Within r²SCAN+rVV10, HCl adsorbed on bare IrO2(110) (coverage 0.83 per nm², reacted: split into Cl (on Ir) and H (on O), 1 Cl-H bond opened) (remark: the thin slab distorts) is found to have a shortest Cl-Ir bond length between adsorbate and surface of 2.29 angstrom, a shortest H-O bond length between adsorbate and surface of 0.98 angstrom and a min. d(H···Cl), H-bond with surface O-H as the donor of 2.28 angstrom.